Computed values

silicon, substitutional copper dopant, charge -2, spin 1/2, about Cs symmetry, nucleus: Si with 4 Si at 2.36 Å, 7.54 Å from the atom with the most spin, mean of 2 alike; HSE06 hybrid DFT (remark: the isotropic part lacks core polarization); smallest-magnitude principal value of the ²⁹Si hyperfine tensor -14.7 MHz; middle principal silicon-29 HFC value by magnitude -15.2 MHz; ²⁹Si A-tensor eigenvalue of greatest magnitude -22.2 MHz
CoCl2(10-14) surface with one added formula unit of CoCl2, reaction Co(py)2* + 2 Cl* → CoCl2(py)2(g) (py = pyridine) at the added Co atom (originally bonded to 4 Cl), periodic surface cell, 1.49 nm² in area; r2SCAN+rVV10 (remark: not checked against measurements); energy required for desorption of the etch product 1.68 eV
an interstitial N2 molecule in amorphous In-Ga-Zn oxide (In:Ga:Zn = 2:1:1), at a site beside a void where it rests at charge 0 as an N2 molecule, with N bonded to Zn at 2.24 Å, and N bonded to no metal, Fermi level at the conduction band minimum, against N2 gas; HISS (remark: a learned potential made the glass; not checked against measurements; without dispersion; one site in one model); charged-state formation energy (q = 0) 1.57 eV
amorphous indium zinc oxide with an atomic In:Zn ratio of 1:1, In atom (neighbours O at 2.11, 2.12, 2.14, 2.15 and 2.16 Å; nearest metal Zn at 3.19 Å; 2.42 Å from the defect) at interstitial H (charge +1; as a hydroxyl; nearest metals Zn at 2.2 Å, Zn at 2.3 Å, In at 2.4 Å, Zn at 2.8 Å and In at 2.9 Å); r2SCAN meta-GGA (remark: not checked against measurements; a learned potential made the glass; without the cell's charged background, about 0.2 eV higher per unit of positive charge; with the core hole its sign may differ); In 1s binding energy shift without final-state effects, relative to the In average in the defect-free film 0.01 eV; defect-induced initial-state shift in the In 1s binding energy of the same atom 0.42 eV
CuAu-ordered GaAlAs2 in P-4m2, Ba on Ga's site, an ordered alloy; r2SCAN with HSE06 band edges (remark: this method missed its lab check on levels); 0–0 transition energy for electron capture starting from charge state 0 1.12 eV; lattice reorganization energy λ (e⁻ capture, initial q = 0) 0.26 eV; average vibrational quantum for electron capture by a centre of charge 0 22 meV; classical activation energy for non-radiative electron capture by a centre of charge 0 0.70 eV; spectral width of the emission at T = 300 K (e⁻ capture, initial q = 0) 0.28 eV
amorphous indium zinc oxide with an atomic In:Zn ratio of 1:5, O atom (bonded to 4 Zn; 3.58 Å from the defect) at an O vacancy holding two H (charge +2; as one H on metal and a hydroxyl; the missing O was bonded to 1 In and 3 Zn; nearest metals Zn at 1.9 Å, Zn at 2.2 Å, In at 2.3 Å, Zn at 2.8 Å and Zn at 3.1 Å); HSE06 on r2SCAN geometries (remark: such values missed their lab check; a learned potential made the glass); electric quadrupole coupling constant C_Q of the O-17 nucleus -3.09 MHz
the reaction CHCHCHC* → CCHCHC* + H* on Ru(10-11); harmonic transition-state theory on rev-vdW-DF2 (remark: this method missed its lab check on barriers); log10 of the rate constant of the forward reaction in s⁻¹ at 200 °C 9.6; log10 of the rate constant of the forward reaction in s⁻¹ at 300 °C 10.3; log10 of the rate constant of the forward reaction in s⁻¹ at 400 °C 10.8; log10(k_rev/s⁻¹) at 300 °C, per site at unit coverages 5.7
Ir/Rh(111) surface alloy with 0.25 ML Ir in the top layer; RPBE (remark: the added element's arrangement is assumed); work function Φ 5.07 eV
complex of F with a Ge dangling bond (three Ge neighbors) in the vicinity of the Ge(001)/Al2O3 interface, at a depth of 0.3 Å in Ge, measured from interface 1 between its upper (001) face and Al2O3; HSE06 hybrid DFT (remark: one site in one model; includes a wider rearrangement of the stack; the site was built around H, so may be tight; a lower structure may be missing; the passivant also bonds to other atoms; not checked against measurements); BE w.r.t. interstitial F at 7.1 Å into Ge (BE > 0 if bound, EF = E_VBM of Ge) 1.19 eV; E_bind w.r.t. interstitial F lying 7.1 Å into the Ge (mid-gap Fermi energy in Ge, positive for exothermic binding) 1.30 eV; energy released on capture of an interstitial F atom from 7.1 Å inside the Ge (EC − EF = 0 in Ge) 1.30 eV
Mo(acac)2 adsorbed on Mo(110), acac: acetylacetonate; rev-vdW-DF2; minimum Mo(ads)-Mo(surf) bond distance 2.55 Å; shortest C–Mo bond length between adsorbate and surface 2.27 Å; shortest H–Mo bond length between adsorbate and surface 2.08 Å; shortest O–Mo bond length between adsorbate and surface 2.14 Å; C–H bond length in the adsorbate 1.15 Å; length of the longest C-C bond within the adsorbed species 1.51 Å
gas-phase reaction RuO3 → RuO2 + O; a collision-limit estimate on PBE0-D3(BJ) with Lindemann falloff (remark: not checked against measurements; the products need a change of spin); lg(k_upper / s⁻¹) at 300 °C, 100 Pa of N2 -23.7
gaseous Ga(NMe2)3, name: tris(dimethylamido)gallium; binary-encounter-Bethe (BEB) theory on Hartree-Fock orbitals with an ωB97M-V threshold (remark: not checked against measurements); maximum total EI cross section 26.3 Å²; electron energy at the ionization cross section maximum 76 eV
the gas-phase ion-pair formation e⁻ + TiCpH → TiCp⁺ + H⁻ + e⁻; ωB97M-V//ωB97X-D3(BJ) (remark: not checked against measurements); thermochemical threshold at 0 K 7.90 eV
gaseous Hf(EtCp)(NMe2), name: (dimethylamido)(ethylcyclopentadienyl)hafnium; ωB97M-V without VV10//ωB97X-D3(BJ) (remark: spin-contaminated); electric dipole moment 0.85 D
S2F2 → SF + SF (gas phase), parent molecule: disulfur difluoride; CCSD(T)//ωB97X-D3(BJ) (remark: not checked against measurements); BDE at 0 K 3.25 eV
amorphous indium zinc oxide with an atomic In:Zn ratio of 1:3, Zn atom (bonded to 4 O; 3.98 Å from the defect) at interstitial H (charge +1; as a hydroxyl; nearest metals Zn at 2.5 Å, Zn at 2.5 Å, Zn at 2.6 Å, Zn at 2.6 Å and Zn at 2.6 Å); r2SCAN meta-GGA (remark: such values missed their lab check; a learned potential made the glass; includes a lasting rearrangement of the glass); ⁶⁷Zn NMR quadrupolar coupling parameter C_Q 23.9 MHz; quadrupolar asymmetry parameter ηQ 0.58
(10-10) face of AlN with all outermost Al singly NH2-terminated and all outermost N singly H-terminated, reaction N-AlMeCl* + NH2 → N-AlCl(CH2)* + NH3 (hydrogen abstraction by a radical; following N-H* + AlMe2Cl → N-AlMeCl* + CH4; the grafted Al is bonded to one N and one NH2 of the surface), simulation box cross-sectional area: 0.93 nm2; r2SCAN+rVV10; energy of the slab's highest occupied state with respect to vacuum prior to reaction -5.77 eV; E_LUMO of the slab vs. vacuum (before the step) -1.59 eV; change in outward dipole moment per cell from the initial surface to the transition state 0.17 e Å
5-cation-layer free-standing (111) slab of cubic P-43m HfO2, at -6% biaxial strain, bare, held to its symmetry; r2SCAN+rVV10 (remark: not checked against measurements); energy of the equally strained parent crystal relative to the unstrained bulk monoclinic (P21/c) phase 318.5 meV per cation
diamond (carbon), oxygen in an interstitial position, growth conditions chosen to minimise the dopant's formation energy, O chemical potential -2.1 eV referenced to the element; r2SCAN with HSE06 band edges (remark: a lower state may be missing; not checked against measurements); formation energy at the VBM for charge state 0 9.54 eV; formation energy with the Fermi level at midgap 9.54 eV
the gas-phase reaction SiCl3N(C(CH3)(NCH3))(CH3) → CH3NC(CH3)NCH2 + SiHCl3; r2SCAN+rVV10//PBE0-D3(BJ) (remark: the same calculation in ωB97M-V missed its lab check on main-group barriers); enthalpy barrier at 298 K for one step 233.7 kJ mol⁻¹
gas-phase dissociative ionization e⁻ + SnMe(vinyl) → SnMe⁺ + C2H3 + 2 e⁻; r2SCAN-D4//ωB97X-D3(BJ) (remark: not checked against measurements); thermochemical threshold at 0 K 9.44 eV
gas-phase ion-pair formation e⁻ + SiH(OEt)2 → Si(OEt)2⁺ + H⁻ + e⁻; ωB97M-V//ωB97X-D3(BJ) (remark: not checked against measurements); thermochemical threshold at 0 K 9.17 eV
the aqueous equilibrium [Pd(H2O)4]²⁺ + C2H7NO ⇌ [Pd(C2H7NO)(H2O)2]²⁺ + 2 H2O, ligand, in any protonation state: ethanolamine; ωB97M-V/SMD//B3LYP-D4 with no outer waters (remark: this method missed its lab check; the method's mean absolute error on like measurements is 8.1 log units); log10 of the complex formation constant at 25 °C 17.1; standard reaction Gibbs energy at 25 °C -97.5 kJ mol⁻¹
a single Ru adatom on one layer of pseudomorphic Cu on Ir(111); DFT (PBEsol) (remark: the same calculation in r2SCAN+rVV10 missed its lab check on metal adatoms; the adatom is metastable, as it's lower once it enters or rearranges the surface; it's partly embedded in the top layer; the added element's arrangement is assumed); energy of adsorption from the free atom (negative for stable adsorption) -4.992 eV
cobalt monosilicide in P213, ruthenium replacing silicon; r2SCAN meta-GGA (remark: not checked against measurements; it's magnetic in only some functionals); relative formation energy of Ru (most stable site = 0) under extreme Co-rich conditions, at which a native defect forms at no energy cost 1.01 eV; relative formation energy of Ru (most stable site = 0) under extreme Si-rich conditions, at which a native defect forms at no energy cost 4.37 eV; formation energy relative to the most stable Ru site, at the midpoint of the chemical potential range 2.69 eV
RuSn2 in I4/mcm, cell and coordinates from the r²SCAN meta-GGA; PBEsol + Boltzmann transport with a constant mean free path (remark: the same calculation in r2SCAN missed its lab check; a component's sign depends on the scattering that is assumed); ordinary low-field Hall coefficient RH for B ∥ a at 295 K (negative for electrons) 1.12 ×10⁻¹⁰ m³/C; ordinary Hall resistivity per unit field ρH/B at 295 K for weak B along c (negative for electron-like conduction) 1.53 ×10⁻¹⁰ m³/C; direction-averaged ordinary low-field Hall coefficient RH at 295 K (negative for electrons) 1.26 ×10⁻¹⁰ m³/C
IrAl in Pm-3m, free-standing 0.44 nm diameter [111] nanowire, 6 atoms per repeat, as Al3Ir3, 300 K, current along the wire; RPBE on rescaled r2SCAN geometries (remark: not checked against measurements); ballistic conductance at E − EF = -0.2 eV 2.60 G₀; ballistic conductance at E − EF = -0.1 eV 1.88 G₀; ballistic conductance at E − EF = +0.1 eV 2.93 G₀; ballistic conductance at E − EF = +0.2 eV 2.40 G₀
beta-gallium(III) oxide, copper replacing gallium, charge -1, spin 1/2, on the Ga site with 6 O at a mean 2.00 Å, about C1 symmetry, nucleus: O with 2 Ga at 1.80 to 1.88 Å and 1 Cu at 2.08 Å, 2.08 Å from the atom with the most spin; r2SCAN on HSE06 geometries; CQ(¹⁷O) -4.46 MHz; integrated spin magnetization in the atom's Voronoi volume 0.025 electrons
molybdenum disilicide in I4/mmm, sulfur in an interstitial position; LAK + defect scattering theory (remark: not checked against measurements; only the initial slope, as a whole at.% may add far less; may not be converged with the cell's size; a host atom left its site as it relaxed); average residual resistivity per at.% over crystal directions, dilute limit 364 μΩ cm per at.%
am-SiO2 with a surface OH concentration of 4.1 per nm², C atom (in C2H5S; bonded to 2 H, C and S) of the adsorbed product of the step OH* + EtSH → SEt* + H2O, coverage 0.69 × 10¹⁴ cm⁻²; r2SCAN ΔSCF on r2SCAN+rVV10 geometries (remark: not checked against measurements; one small patch, and a learned potential made the glass; the surface is metastable, as it has a lower form; the product may have lower forms); core-level C 1s binding-energy shift (relative to C bonded to 2 H, C and S in gaseous EtSH) -0.35 eV; initial-state part of the C 1s shift (relative to C bonded to 2 H, C and S in gaseous EtSH) 0.54 eV; final-state (screening) part of the C 1s shift (relative to C bonded to 2 H, C and S in gaseous EtSH) -0.89 eV
antiparallel bilayer of MoS2 in AbA BaB stacking, stacking listed bottom to top, anions in uppercase; rev-vdW-DF2 (remark: not checked against measurements); ω_shear (rigid layers) 22.1 cm-1; rigid-layer compressional mode frequency 38.4 cm-1
substitutional C on the S site in freestanding 1T-SnS2 monolayer; HSE06 hybrid DFT (remark: not checked against measurements); formation energy when neutral (from graphite and α-S) 5.00 eV